Crystal & Space group & System & Functional & Result \\
\hline
4H-silicon carbide & P6$_{3}$mc, #186 & Ag-for-Si substitution (Ag$_{\mathrm{Si}}$), 4H polytype, charge -1, spin 1, on the hexagonal site of Si, about C3v symmetry, nucleus: C with 3 Si at 1.83 to 1.84 Å and 1 Ag at 2.14 Å, with the most spin, mean of 3 alike & HSE06 & isotropic HFCC for ¹³C 23.1 MHz; b(¹³C) (where A∥ = a + 2b) 17.3 MHz; site spin magnetisation (Voronoi-cell integration) 0.379 electrons; integrated s spin density inside the atomic PAW sphere 0.013 electrons; p-orbital spin population in the atom's PAW sphere 0.205 electrons \\
cubic diamond (carbon) & - & substitutional Ag impurity (Ag$_{\mathrm{C}}$), charge +1, spin 1, about C3v symmetry, nucleus: C with 4 C at 1.52 to 1.55 Å, 2.27 Å from the atom with the most spin, mean of 6 alike & DD-PBE0 on HSE06 geometries & isotropic HFCC for ¹³C 16.2 MHz; b(¹³C) (where A∥ = a + 2b) 2.37 MHz; site spin magnetisation (Voronoi-cell integration) 0.036 electrons \\